crystal, space group, functional, calculated band gap [eV]
AlLiO2, No. 156, HSE06@PBE, 3.71